DFT results

Q: What does PBE+D3(BJ) give for Zn$_7$HgSe$_8$ in Pm (remark: doubtful: it includes the strain energy of another functional's geometry)?
A: The ΔE$_f$ is -0.58 eV atom⁻¹.

Q: What does DFT (PBE) give for ZnFe$_3$Na$_4$As$_4$ in Pmm2?
A: The ΔE$_f$ is -0.26 eV atom⁻¹.

Task: estimate the optB86b-vdW result for a free-standing 2D crystal of NiSe (nickel(II) selenide) in P4/nmm (1 layer) (remark: doubtful: it includes the strain energy of another functional's geometry).
Answer: ΔE$_f$ -0.07 eV atom⁻¹

Q: What does SCAN give for chalcopyrite zinc germanium arsenide (remark: doubtful: it includes the strain energy of another functional's geometry)?
A: The ΔE$_f$ is -0.19 eV atom⁻¹.
As measured, it has a formation enthalpy of -73.2 kJ/mol.

Q: What does DFT (PBEsol) give for Zr$_2$Hf$_3$N$_5$ in R-3m?
A: The ΔE$_f$ is -1.99 eV atom⁻¹.

Q: What does PET-OMAD-S+D3(BJ) (machine-learned potential) give for InSe (indium monoselenide) in Pnnm?
A: The ΔE$_f$ is -0.46 eV atom⁻¹.
As measured, InSe (phase not stated) has a formation enthalpy of -118 kJ/mol (298.15 K).

Q: What does SevenNet-l3i5+D3(BJ) (machine-learned potential) give for Hf$_2$AlRbO$_6$ in P4/mmm?
A: The ΔE$_f$ is -2.96 eV atom⁻¹.

Task: estimate the DFT (PBE) result for Zn$_3$MgGe$_4$Te$_{12}$ in Pm (remark: doubtful: it includes the strain energy of another functional's geometry).
Answer: ΔE$_f$ -0.11 eV atom⁻¹

Task: estimate the PET-OMAD-S (machine-learned potential) result for Mg2SnSiN4 in Pc.
Answer: ΔE$_f$ -0.87 eV atom⁻¹

Task: estimate the PET-MAD-S 1.6 (machine-learned potential) result for an ultrathin sheet of GeBiSbTe4.
Answer: ΔE$_f$ -0.14 eV atom⁻¹

Q: What does r2SCAN+rVV10 give for Al$_2$Ti$_2$NiCoRh$_2$ in Cmmm (remark: doubtful: it includes the strain energy of another functional's geometry)?
A: The ΔE$_f$ is -0.74 eV atom⁻¹.

Q: What does PET-OMAD-S (machine-learned potential) give for a free-standing 2D crystal of Zr$_2$Hf$_2$Se$_5$S$_3$?
A: The ΔE$_f$ is -1.42 eV atom⁻¹.